DFT results

lizardite (Mg3H4Si2O9) [P31m, trigonal], 2D sheet, 1-layer slab by rVV10 -> cleaving energy 0.6 J m-2
1T-tantalum(IV) telluride [P-3m1, trigonal], 2D sheet, 4-layer-thick film by r2SCAN+D3(BJ) -> cleaving energy 0.5 J m-2
PbZnTe2 [P3m1, trigonal], 2D sheet, 2-layer-thick film by HSE06+D3 -> cleaving energy 0.2 J m-2
SnGeSTe [Pm], sheet, 1 layer by DFT (LDA) -> cleaving energy 0.6 J m-2